the gas-phase dissociative ionization e⁻ + RuF5 → RuF4⁺ + F + 2 e⁻ by CCSD(T)//ωB97X-D3(BJ) (remark: not checked against measurements; some of this molecule's thresholds have a large triples correction; a ground state's spin is unsure) => thermochemical threshold at 0 K 14.24 eV